First-principles data

crystal & space group & case & method & mean electron effective mass [m_e] \\
\hline
orthorhombic BiNS2F6 & Cmmm, orthorhombic & strained +0.75% in shear between [100] and [010] & rev-vdW-DF2 & 1.75 \\